We ran r2SCAN meta-GGA on Sc4TaRh5 (space group P4/mmm) and found that its field gradient Vzz (Ta) is 3.81 ×10²¹ V/m², its field gradient's asymmetry (Ta) is 0.00, its quadrupole coupling size (Ta) is 292 MHz and its highest NQR line (Ta) is 62.6 MHz.
When Sr2Pd4InAs3 (space group P-4m2) is calculated with r2SCAN meta-GGA, the field gradient Vzz (Sr) is -1.92 ×10²¹ V/m², the field gradient's asymmetry (Sr) is 0.83, the quadrupole coupling size (Sr) is 14.2 MHz, the highest NQR line (Sr) is 2.23 MHz, the field gradient Vzz (In) is -10.6 ×10²¹ V/m² and the field gradient's asymmetry (In) is 0.00.